Simulation summary

CuAlSO (#10) by DFT-r2SCAN -> average distance between O and its 4 nearest neighbours 2.046 Å, average distance between S and its 4 nearest neighbours 2.345 Å